| Compound | System | Functional | Remark | E(-1/-2) − E<sub>V</sub> in terms of the 4H-SiC valence band edge [eV] |
|---|---|---|---|---|
| C vacancy near the SiO<sub>2</sub>/SiC (4H) interface on the polar faces, structure model 3 | C-terminated (000-1) 4H-SiC/SiO<sub>2</sub> interface 2, site 0.7 Å from it on the 4H-SiC side, bonded to 4 Si | TASK | one site in one model; a metastable level in HSE06; the same calculation in HSE06 missed its lab check | 2.72 |